## MnSeTeZn (P3m1)
DFT-PBE results
remark: not the ground state
E<sub>form</sub>: -0.20 eV atom⁻¹